First-principles data

reaction TiF* + H* → Ti* + HF* on Si/Ti-terminated C54-TiSi2(131) (axes a < b < c)
functional: rev-vdW-DF2
remark: this method puts whole depositions too far uphill
reaction energy at infinite separation of the adsorbed species: 1.94 eV

amorphous InGaZnO4 with 6.9 OH groups/nm², Cl atom (bonded to Mo, and to Ga of the surface; accepting an H bond from O) of intact adsorbed MoO2Cl2, coverage 0.86 per nm²
functional: HSE06 ΔSCF on r2SCAN+rVV10 geometries
remark: not checked against measurements; one small patch, and a learned potential made the glass; the surface is metastable, as it has a lower form; partly dissociated, with a bond stretched by over 18%; at best metastable, as a reacted form is lower; a bond of the surface opens
Cl 2p3/2 XPS chemical shift referenced to the Cl atom bonded to Mo in the free MoO2Cl2 molecule: -2.90 eV

hydroxylated α-cristobalite SiO2(101) with 4.9 single silanols per nm², reaction In-O-H* + HfCl4 → In-O-HfCl3* + HCl (next cycle's ligand exchange; following O-H* + InMe3 → O-InMe2* + CH4 and then O-InMe2* + H2O → O-InMe(OH)* + CH4 and then O-InMe(OH)* + H2O → O-In(OH)2* + CH4; the grafted In is bonded to one O and one OH of the surface), 1.63 nm² cell
functional: transition-state theory on ωB97M-V//r2SCAN+rVV10
remark: r2SCAN+rVV10 missed its lab check on barriers; the products lie above the transition state
log₁₀ of the first-order rate constant for reaction from the adsorbed state, in s⁻¹, at 100 °C: -2.8
log₁₀ of the first-order rate constant for reaction from the adsorbed state, in s⁻¹, at 200 °C: 0.7
log₁₀ of the first-order rate constant for reaction from the adsorbed state, in s⁻¹, at 300 °C: 2.9
log₁₀ of the first-order rate constant for reaction from the adsorbed state, in s⁻¹, at 400 °C: 4.5

intermetallic Cu2Al3 (P-3m1), stoichiometric crystal
functional: PBEsol + transition-state theory with r2SCAN vibrations
remark: the same calculation in r2SCAN missed its lab check on diffusion in compounds; a lower path may exist
E_a(D_f.u., ∥ c, 300 °C) for net transport of whole formula units, non-tracer: 1.38 eV
log10 of the mass-transport (not tracer) diffusion coefficient of whole formula units in cm²/s at 100 °C along the c axis: -20.0
log10 of the mass-transport (not tracer) diffusion coefficient of whole formula units in cm²/s at 300 °C along the c axis: -13.4
log10 of the mass-transport (not tracer) diffusion coefficient of whole formula units in cm²/s at 400 °C along the c axis: -11.6

α-aluminium oxide (R-3c), O-site N neighboring Al-site C (N(O)–C(Al)), charge -1, spin 1/2, about C1 symmetry, nucleus: O with 1 C at 1.44 Å and 3 Al at 1.94 to 2.13 Å, 1.44 Å from the atom with the most spin
functional: r2SCAN on HSE06 geometries
remark: this charge is never the stable one; in a test radical the isotropic part was over 25% off the all-electron value
¹⁷O A_iso: -26.3 MHz
¹⁷O dipolar hyperfine coupling T (A∥ = a_iso + 2T): -10.8 MHz

Ti(CH3)F3* → TiF3* + CH3* step on the Al-terminated (110) facet of γ-TiAl
functional: harmonic transition-state theory on r2SCAN+rVV10//rev-vdW-DF2
remark: the same calculation in rev-vdW-DF2 missed its lab check on barriers; the slab's lower magnetic state isn't used
log10 k_f(200 °C) in s⁻¹: 2.3
log10 k_f(300 °C) in s⁻¹: 4.3
log10 k_f(400 °C) in s⁻¹: 5.7

wurtzite zinc monoxide (P63mc), O-site C (C(O)), charge 0, spin 1, about C1 symmetry, nucleus: Zn with 3 O at 1.96 to 1.98 Å and 1 C at 2.05 Å, 2.05 Å from the atom with the most spin
functional: PBEsol on HSE06 geometries
quadrupole coupling constant of ⁶⁷Zn: -9.82 MHz
site spin magnetisation (Voronoi-cell integration): 0.101 electrons

AlN (amorphous), reaction Al-N + HBr → Al-Br + H-N of one molecule with one Al-N bond, at one 1.86 Å bond picked for a low transition state, with the attacked Al bonded to 4 N, and the leaving N to 4 Al at angles of 86°, 107° and 162° to the bond, in the product
functional: r2SCAN+rVV10
remark: a learned potential made the glass; other bonds change too; the molecule falls apart with no barrier; the attacked bond doesn't fully break
QTAIM charge of the attacked Al center: 2.40 e
net Bader charge on the departing N: -2.16 e
partial charge (Bader) on the molecule's Br: -0.90 e
Bader charge of the transferred hydrogen: 0.44 e

amorphous In-Ga-Zn oxide (In:Ga:Zn = 1:4:1), Ga atom (with a share of the trapped electrons; neighbours O at 1.96, 1.96 and 1.96 Å; nearest metal In at 2.67 Å; 1.53 Å from the defect) at an O vacancy holding one H (charge -1; as H on metal; the missing O was bonded to 1 In and 2 Ga; nearest metals Ga at 1.5 Å, In at 1.6 Å, Ga at 2.3 Å, Ga at 3.3 Å and Zn at 3.6 Å)
functional: r2SCAN
remark: not checked against measurements; a learned potential made the glass; metals trap two of the electrons, and in HSE06 such forms are almost never as stable as charge +1; without the cell's charged background, about 0.2 eV higher per unit of positive charge; with the core hole its sign may differ
Ga 1s XPS binding energy shift (initial-state approximation) referenced to the mean of all Ga sites in the defect-free film: 0.70 eV
initial-state chemical shift of the Ga 1s XPS binding energy from the same atom's defect-free value: -0.01 eV

(0001) plane of graphite, one impact of a neutral 42 eV Ar atom, incident along the normal, on a line that passes 0.70 Å from C at the top and 0.72 Å from C at the top, slab at 0 K, depths below the host's highest atom, negative above it
functional: r2SCAN molecular dynamics
remark: one trajectory, not a mean
instantaneous separation r between the projectile and its nearest neighbour at 0.9 fs: 3.39 Å
instantaneous separation r between the projectile and its nearest neighbour at 5.5 fs: 2.76 Å
instantaneous separation r between the projectile and its nearest neighbour at 10.1 fs: 2.15 Å
instantaneous separation r between the projectile and its nearest neighbour at 15.1 fs: 1.65 Å
instantaneous separation r between the projectile and its nearest neighbour at 18.7 fs: 1.50 Å
instantaneous separation r between the projectile and its nearest neighbour at 23.3 fs: 1.58 Å

HfO2 (Pca21), interstitial Al
functional: r2SCAN
shortest Al–O separation, defect charge +3: 1.81 Å
shortest Al–O separation, defect charge +1: 1.80 Å
shortest Al–O separation, defect charge -1: 1.83 Å

Ru (P63/mmc), Ga on Ru's site at the basal ⟨a⟩ edge dislocation, Burgers vector 1/3⟨11-20⟩, line along ⟨1-100⟩, glide plane (0001), one defect per 9.3 Å of line
functional: RPBE on PBEsol geometries
remark: the same calculation in r2SCAN missed its lab check in other metals
E_b to the dislocation, positive if attractive: 1.24 eV

HCl adsorbed on the clean β-Si3N4(0001) surface, coverage 0.67 per nm², intact
functional: r2SCAN+rVV10
remark: the surface is metastable, as it has a lower form; at best metastable, as a reacted form is lower in r2SCAN+rVV10
deformation energy of the surface: 0.13 eV
deformation energy of the adsorbate: 0.01 eV
ΔE_int of the deformed adsorbate and slab: -0.91 eV
dispersion component of the adsorption energy from the nonlocal correlation functional: -0.15 eV
ΔZPE_ads: 0.07 eV
highest harmonic wavenumber of the adsorbate: 2796 cm-1

bare Cu(111), reaction [C5HF6O2]* + HfCp(NMe2)3 → NMe2* + [C5HF6O2]Hf(C5H5)(NMe2)2* (HfCp(NMe2)3 = (cyclopentadienyl)tris(dimethylamido)hafnium) at a full inhibitor layer of hexafluoroacetylacetone (enol) (bound by Hhfac → C5HO2F6* + ½ H2; 2.7 per nm²), less one molecule per cell,, 1.48 nm² cell, gas at 10 Pa
functional: transition-state theory on optB88-vdW//r2SCAN+rVV10
remark: not checked against measurements; the product can fall back, so it assumes a further step that takes 1 s; with estimated vibrations
base-10 logarithm of the per-site net rate in s⁻¹ at 150 °C, assuming no competing reactions: -11.6
base-10 logarithm of the per-site net rate in s⁻¹ at 250 °C, assuming no competing reactions: -11.7
base-10 logarithm of the per-site net rate in s⁻¹ at 350 °C, assuming no competing reactions: -12.3

gaseous SeCl(NMe2), name: chloro(dimethylamido)selenium
functional: r2SCAN-D4//ωB97X-D3(BJ)
remark: not checked against measurements
vertical ionization energy: 8.50 eV
adiabatic ionization potential: 7.95 eV
adiabatic EA (anion relaxes to weakly associated fragments): 1.69 eV
vertical detachment energy of the anion (weakly bound fragments): 3.54 eV

third transition state in the aqueous cleavage of the Zr-O bond of Zr(OH)3-OSi(OH)3 (a cluster model of a silicate of Zr) by H2O2 (keeping its O-O bond), 3 further explicit waters, etchant at 1 mol/L, a path on which the metal first binds the new group; at this point: Zr-O forms and 2 H transfers
functional: B3LYP-D4/C-PCM
length of the Zr–O bond to the leaving group: 2.255 Å
imaginary frequency (absolute value): 645 cm-1
length of the partially formed Zr-O bond: 2.111 Å
attack angle relative to the bond to the leaving group: 88 °

phosphosilicate glass with one P to eight Si (modelled as Si32P4O74), reaction Si-O + H2 → Si-H + H-O of one molecule with one Si-O bond, at one 1.63 Å bond picked as typical, with the attacked Si bonded to 4 O, and the leaving O to 2 Si at an angle of 130° to the bond
functional: r2SCAN+rVV10
remark: barely checked against measurements; the glass is a bond-switching model; probably about 0.2 eV too low, to judge by coupled cluster on molecules
E(TS) − E(free molecule) − E(empty glass): 2.68 eV
ΔE‡ relative to the molecule's lowest minimum beside the bond: 2.79 eV

gaseous Ru(allyl)Cl(CO), name: (allyl)(carbonyl)chlororuthenium
functional: binary-encounter-Bethe (BEB) theory on Hartree-Fock orbitals with an ωB97M-V threshold
remark: not checked against measurements; Hartree-Fock's electronic state may differ from DFT's
total EI cross section (10 eV): 0.223 Å²
total EI cross section (12 eV): 0.844 Å²
total EI cross section (15 eV): 2.64 Å²
total EI cross section (20 eV): 6.06 Å²
total EI cross section (30 eV): 11.5 Å²
total EI cross section (50 eV): 16.2 Å²

indium monophosphide (F-43m), slip by 1/2[1-10] on the (111) plane, in the glide set
functional: PBEsol on r2SCAN geometries
remark: not checked against measurements
unstable SFE with out-of-plane relaxation only: 3126 mJ/m²

gas-phase reaction Ti(SiMe3)4 → Ti(SiMe3)3 + SiMe3
functional: a collision-limit estimate on r2SCAN-D4//PBE0-D3(BJ)
remark: not checked against measurements
maximum possible log10 k∞ at 200 °C, k∞ in s⁻¹: -0.1
maximum possible log10 k∞ at 300 °C, k∞ in s⁻¹: 3.4
maximum possible log10 k∞ at 400 °C, k∞ in s⁻¹: 5.9

Al(dmap)Cl adsorbed on Al/Ni-terminated NiAl(110), dmap: 1-dimethylamino-2-propoxide
functional: rev-vdW-DF2
q_ads (Bader): 0.30 e
ΔΦ_ads at an area of 0.94 nm² per adsorbate: -1.61 eV
highest harmonic vibrational frequency of the adsorbate: 3064 cm-1

gas-phase bond fission of MgF(NH2) yielding Mg(NH2) + F
functional: r2SCAN-D4//ωB97X-D3(BJ)
remark: not checked against measurements
bond dissociation energy at 0 K: 5.95 eV

amorphous In-Zn oxide (In:Zn = 1:5), Zn atom (bonded to 4 O at 1.90 to 2.01 Å), defect-free, quenched sample 1
functional: LAK on r2SCAN geometries
remark: such values missed their lab check; a learned potential made the glass
C_Q (e²qQ/h) of ⁶⁷Zn: -14.1 MHz

amorphous 1:3:2 indium-gallium-zinc oxide, Ga atom (bonded to 4 O at 1.81 to 1.88 Å), defect-free, quenched sample 5
functional: HSE06 on r2SCAN geometries
remark: such values missed their lab check; a learned potential made the glass
⁷¹Ga C_Q: -19.4 MHz

rhodium thermal ALD on Rh(111), precursor RhCl3, second reactant O2, third reactant H2, doses: 10 Pa for 2 s then 100 Pa for 10 s then 100 Pa for 10 s, with 5 s purges
functional: a mean-field microkinetic model on RPBE//rev-vdW-DF2 (worse than guessing on published processes)
remark: this model missed its lab check; unlimited, CVD-like growth from an endless supply of gas; the outcome rests on a by-product's vapour pressure, which is very unsure
net number of Rh atoms deposited per unit area per cycle at 400 °C: 960 atoms/nm²

amorphous In-Ga-O with In:Ga = 3:1, Ga atom (bonded to 5 O at 1.89 to 2.00 Å), defect-free, quenched sample 1
functional: LAK on r2SCAN geometries
remark: such values missed their lab check; a learned potential made the glass; the sign means little, as η is near 1
⁷¹Ga C_Q: 24.6 MHz

polar orthorhombic (Pca21) ZrO2 with Al on 6.25% of the cation sites, Y on 6.25% of the cation sites and compensating vacancies on 3.12% of the O sites, stress-free, one quasi-random Zr28Al2Y2O62 cell
functional: r2SCAN+rVV10
remark: not checked against measurements; a more distorted form of the stress-free polar phase is lower
average ion-clamped dielectric constant ε_∞: 4.83

amorphous 3:1:2 indium-gallium-zinc oxide, O atom (bonded to 3 In and 1 Zn; 2.94 Å from the defect) at an O vacancy holding one H (charge +1; as H on metal; the missing O was bonded to 2 In, 1 Ga and 1 Zn; nearest metals Zn at 2.0 Å, In at 2.1 Å, Ga at 2.3 Å, In at 2.5 Å and Zn at 3.2 Å)
functional: r2SCAN
remark: such values missed their lab check; a learned potential made the glass; the sign means little, as η is near 1
C_Q(¹⁷O): 2.02 MHz
η (EFG): 0.93

unsupported (-111) nanosheet comprising 6 cationic layers of m-HfO2 (P21/c), bare, doped with 2 Sm for Hf and 1 O vacancy per 44 Å² cell, dopants in the middle layers
functional: r2SCAN on r2SCAN+rVV10 geometries
remark: not checked against measurements
solution energy (taking up bixbyite Sm2O3 and giving off monoclinic HfO2): 0.918 eV per Sm
magnitude of the doping-induced change in the vacuum-level step: 0.64 eV

β-ZrF4(-111), reaction Zr* + TMEDA(g) → Zr(TMEDA)* (TMEDA = tetramethylethylenediamine) at a top Zr atom (originally bonded to 6 F), 1.80 nm² cell
functional: RPBE//r2SCAN+rVV10
remark: not checked against measurements
ΔE_rxn for the ligand-uptake step: 0.20 eV

interstitial H near the interface of HfO2 on Si(001), 0.6 Å into the Si from interface 1, the upper (001) face of Si against HfO2, bonded to 1 O at charge +1, bonded to 1 Hf + 1 Si at charge -1
functional: HSE06
remark: one site in one model
spin-only total magnetic moment of the supercell, charge state -1: 0.00 μB
shortest bond length of the H atom, to Si, charge state -1: 1.73 Å
IAO charge of the H atom, charge state -1: -0.29 e

H–Si(111) (one Si–H bond per top-layer atom), C atom (in C3H9Si; bonded to 3 H and Si; one of 3 alike) of the adsorbed product of the step Si-H* + SiMe3(NMe2) → Si-SiMe3* + HNMe2, coverage 0.87 per nm²
functional: HSE06 ΔSCF on r2SCAN+rVV10 geometries
remark: not checked against measurements; the product may have lower forms
C 1s BE shift referenced to C attached to 3 H and one Si in TMSDMA vapor: -0.99 eV